We ran DFT (LDA) on trigonal ZnCdSeTe (#156) and found that its computed smallest direct gap is 0.512 eV.
We ran PET-MAD-S 1.6 (machine-learned potential) on alpha-WO3 (#129) and found that its G_Hill is 85.64 GPa, its isotropic Young's modulus in the Voigt–Reuss–Hill (VRH) scheme is 215.0 GPa, its stiffness matrix element C11 is 308.7 GPa, its stiffness matrix element C12 is 168.6 GPa, its stiffness matrix element C13 is 82.67 GPa and its stiffness matrix element C33 is 156.9 GPa.